Within PBE+D4, a sheet of Sb2Te3 (+2% biaxial strain in its plane) is found to have a min. optical phonon freq. at Γ (imag. as negative) of 47.95 cm^-1.

HfZrN₂ (hafnium zirconium nitride) [P4/mmm, tetragonal] was studied in SevenNet-0 (machine-learned potential), where its min. optical phonon freq. at Γ (imag. as negative) equals -39.93 cm^-1.